| compound | system | functional | remark | result |
|---|---|---|---|---|
| CH at the S site of a free-standing CdI2-type (1T) HfS$_{2}$ monolayer | - | HSE06 | the defect holds the carrier little better than the perfect sheet does; the carrier is lower when delocalised; such values missed their lab check | transition level above valence band (+2/+1) -0.62 eV; transition level below conduction band (+2/+1) 2.80 eV; transition level relative to the vacuum level (+2/+1) -7.67 eV |
| gaseous Ti(NH2)2(NMe2)2 | name: diamidobis(dimethylamido)titanium | ωB97M-V//ωB97X-D3(BJ) | - | N 2p share of the orbital emptied by vertical ionization 70 %; H 1s share of the orbital emptied by vertical ionization 17 %; Ti 3d share of the orbital emptied by vertical ionization 9 %; root-mean-square radius of the orbital emptied by vertical ionization 1.7 Å |
| initially clean rutile SnO$_{2}$(110) with 4.7 O atoms per nm² each replaced by 2 Cl atoms | reaction O(surface) + 2 HCl(g) → 2 Cl(surface) + H2O(g), surface area of 1.29 nm² per cell | r²SCAN+rVV10 | not checked against measurements; sensitive to the slab's thickness | mean reaction energy (from zero up to this coverage) -1.77 eV; mean reaction energy (from 3.1 per nm² up to this coverage) -1.14 eV |
| conversion of surface-bound Al(CH$_{3}$)$_{3}$ and MoO$_{2}$Br$_{2}$ into surface-bound Al(CH$_{3}$)$_{3}$Br and MoO$_{2}$Br on Mo(111) | - | r²SCAN+rVV10//rev-vdW-DF2 | this method puts whole depositions too far uphill | reaction energy (each species adsorbed separately) 1.66 eV |
| wurtzite Al$_{0.67}$Sc$_{0.33}$N doped with 16.7% B on the cation sites | (0001) thin film under -3% biaxial strain, one quasirandom Al$_{24}$Sc$_{16}$B$_{8}$N$_{48}$ supercell | r²SCAN+rVV10 | - | volume per cation site 21.10 Å³; c/a ratio 1.602; mean internal parameter u 0.3963; mean in-plane stress (positive if tensile) -9.3 GPa |
| amorphous SiBCN with 8% H and one added La atom | charge state q = +1, arithmetic mean over cells | r2SCAN | not checked against measurements; the glass is a bond-switching model; the guest binds to a flaw of the glass in some cells; a lower path may be missing | barrier to migrate 10 Å from its lowest site 3.32 eV |
| gaseous Co(MeCp) | name: (methylcyclopentadienyl)cobalt | PBE0-D3(BJ)//ωB97X-D3(BJ) | not checked against measurements | vertical electron affinity 0.75 eV; adiabatic electron affinity 0.79 eV; anion vertical detachment energy 0.85 eV |
| Kr + Sb system (two neutral atoms in free space) | lowest state found, referenced to the free atoms | scalar-relativistic PBE0 | not checked against measurements | interaction energy (0.7 Å apart) 928.9 eV; interaction energy (0.8 Å apart) 566.6 eV; interaction energy (0.9 Å apart) 352.3 eV; interaction energy (1 Å apart) 227.5 eV; interaction energy (1.1 Å apart) 152.2 eV; interaction energy (1.2 Å apart) 104.4 eV |
| the reaction MoH2Cp2* → MoH2(cyclo[CCHCHCHCH])(Cp)* + H* on Si-terminated Mo5Si3(110) | - | rev-vdW-DF2 | this method puts whole depositions too far uphill | reaction energy (each species adsorbed separately) -0.93 eV |
| near-interfacial nitrogen vacancy in the Al$_{2}$O$_{3}$/GaN(0001) system | 0.9 Å into the GaN from interface 2 (N-face (000$\bar{1}$) GaN against Al$_{2}$O$_{3}$), site bonded to 1 Al + 3 Ga | r2SCAN | one site in one model; a metastable level in HSE06; not converged with the cell's size; the same calculation in HSE06 missed its lab check | transition level above valence band of GaN (+3/+2) 0.23 eV |
| Si-terminated IrSi(011) slab (axes b < a < c) carrying adsorbed CH$_{3}$OH | - | rev-vdW-DF2 | - | shortest bond from adsorbate O to surface Si 1.93 Å; longest C-H bond length within the adsorbate 1.10 Å; C-O bond length within the adsorbate 1.47 Å; O-H bond length within the adsorbate 0.99 Å |
| Si(001)-(2×1) slab with the remaining surface sites passivated by hydrogen | band of the Si-H stretch of SiH bonded to Cl and two Si (one mode per cell) at the reacting site before the step Cl* + H* → HCl(g) (with one atom from each of two neighbouring top atoms that aren't dimerised (SiH-Cl and GeH-H); each site atom also has an outer H), in-plane cell area of 2.4 nm² | r²SCAN+rVV10 | - | harmonic wavenumber 2164 cm-1; anharmonic wavenumber (Morse estimate) 2082 cm-1; harmonic wavenumber with D in place of H 1555 cm-1 |
| gas-phase dissociation Ru(EtCp)Et(CO)2 → Ru(EtCp)Et(CO) + CO | - | B2GP-PLYP-D3(BJ)//ωB97X-D3(BJ) | not checked against measurements | bond dissociation energy at 0 K 1.67 eV |
| single Y atom on freestanding 1H-MoSe$_{2}$ monolayer with one Se vacancy in the top Se layer | saddle-point geometry for through-sheet diffusion | r²SCAN+rVV10 | - | height above the sheet's mid-plane -0.89 Å; Bader charge of Y 1.63 e; Hirshfeld moment of Y 0.11 μB; net spin moment 1 μB; shortest Y-Se distance 2.51 Å; shortest Y-Mo distance 2.69 Å |
| the gas-phase abstraction SiBr4 + H → SiBr3 + HBr | - | ωB97X-D3(BJ) | - | reaction entropy at 298 K and 1 bar 62.8 J/(mol K); zero-point contribution to the reaction enthalpy 12.0 kJ/mol |
| InP (F-43m) with Te on 3.12% of the P sites (6.1×10²⁰ cm⁻³) | periodic array of neutral dopants, at the undoped r2SCAN+rVV10 lattice, no spin-orbit coupling | TASK on r²SCAN geometries | not checked against measurements | calculated band gap of the undoped host 1.814 eV |
| amorphous InGaZnO4 | Zn atom (bonded to 4 O; 3.62 Å from the defect) at interstitial H (charge -1; as H on metal; nearest metals Zn at 1.6 Å, Ga at 1.8 Å, Ga at 2.7 Å, In at 3.1 Å and Ga at 3.3 Å) | r2SCAN | not checked against measurements; a learned potential made the glass; usually not the lowest form at this charge; without the cell's charged background, about 0.2 eV higher per unit of positive charge; with the core hole its sign may differ | initial-state Zn 1s binding-energy shift (relative to its element's mean in the defect-free film) -0.27 eV; initial-state Zn 1s binding-energy shift (relative to the same atom without the defect) -0.07 eV |
| Hf$_{0.5}$Zr$_{0.5}$O$_{2}$ in the polar orthorhombic Pca2_1 structure with Gd replacing 6.25% and Ce replacing 3.12% of the cations, charge-balanced by vacancies on 1.56% of the O sites | zero pressure, single Zr$_{15}$Hf$_{14}$Gd$_{2}$CeO$_{63}$ SQS realization, uniform (no nucleation or domain walls) switching via Pbcm with through-plane O displacement past the cations | r2SCAN | the same calculation in r2SCAN+rVV10 missed its lab check; real films switch at far lower fields | intrinsic coercive field from the path's steepest slope (forward) 16.7 MV/cm; intrinsic coercive field from the path's steepest slope (backward) 22.2 MV/cm |
| uncovered (110) face of tungsten | Si atom (bonded to N and 3 C) of intact adsorbed SiMe3(NMe2), adsorbed at a surface density of 0.88 × 10¹⁴ per cm² | PBEsol ΔSCF on r²SCAN+rVV10 geometries | not checked against measurements | core-level Si 2p3/2 binding-energy shift (relative to Si bonded to N and 3 C in gaseous SiMe3(NMe2), after adding the adsorbate-free surface's work function) 0.28 eV |
| reaction of HCl with Si(OSiH$_{3}$)(OH)$_{2}$–OSiH$_{3}$ (model compound for SiO$_{2}$) that cleaves the Si–O linkage in aqueous solution | associative mechanism, 3 additional explicit waters, preformed etchant complex at 1 mol/L | ωB97M-V/C-PCM//B3LYP-D4 | this method missed its lab check; in ωB97M-V/SMD it lies below a neighboring minimum, so is no barrier from that side | Gibbs energy of the first transition state relative to the separated reactants (Si-Cl forms and 2 H transfers, 25 °C) 81.5 kJ/mol |
| amorphous Si3N4 with 4.3 NH2 and 4.3 NH per nm² | surface N atom (bonded to 2 H and Si, and to Sn of the adsorbate; donating 2 H bonds to N; 0.9 Å below the adsorbate-free surface's top heavy atom) beside intact adsorbed Sn(NMe2)4, coverage 0.86 per nm² | PBEsol ΔSCF on r²SCAN+rVV10 geometries | its lab check passed, but had no case like this; one small patch, and a learned potential made the glass; the surface is metastable, as it has a lower form; partly dissociated, with a bond stretched by over 18%; a bond of the surface opens | core-level N 1s binding energy (from the vacuum level of the adsorbate-free surface, calibrated to one measured line) 402.81 eV; core-level N 1s binding-energy shift (relative to the substrate's own line) 1.65 eV |
| elementary step AlF$_{3}$* → AlF$_{2}$* + F* at the Al/Ir-terminated (110) surface of IrAl | - | harmonic transition-state theory on r²SCAN+rVV10//rev-vdW-DF2 | the same calculation in rev-vdW-DF2 missed its lab check on barriers | log10 of the forward rate constant in s⁻¹ (200 °C) 4.1; log10 of the forward rate constant in s⁻¹ (300 °C) 5.7; log10 of the forward rate constant in s⁻¹ (400 °C) 6.8; log10 of the backward rate constant in s⁻¹ (300 °C, per site at unit coverages) 11.6; log10 of the reaction probability per collision from the gas (300 °C) 0.0 |
| gas-phase electron-impact dissociative ionization TaOCl + e⁻ → Cl⁺ + TaO + 2e⁻ | - | CCSD(T)//ωB97X-D3(BJ) | not checked against measurements; a ground state's spin is unsure; lacks the spin-orbit correction | thermochemical threshold energy at 0 K 17.26 eV |
| interstitial C at the (101) twin boundary in NiSi with the MnP structure | one solute per 1.01 nm² of boundary area | PBEsol | not checked against measurements | segregation energy from an interstitial site in bulk NiSi (negative if bound) (most stable site) -1.45 eV |